Computed values

[r2SCAN] Pt4GaSn(101) slab (space group P4/mmm), 13.7 Å thin film (remark: doubtful): mean density of states in a window of roughly ±0.2 eV centred on EF = 0.418 states/eV per atom
[OFR2] CoSn2 (space group I4/mcm): mean density of states in a window of roughly ±0.4 eV centred on EF = 0.534 states/eV per atom
[PBEsol] CaNiPN(100) slab (space group P4/nmm), 7.2 Å thin film: mean density of states in a window of roughly ±0.2 eV centred on EF = 0.435 states/eV per atom
[HSE06] europium(II) hydride (EuH2) (space group Pnma), (001) surface, 13.8 Å thin film (remark: doubtful: it includes the strain energy of another functional's geometry): specific surface energy = 0.71 J m-2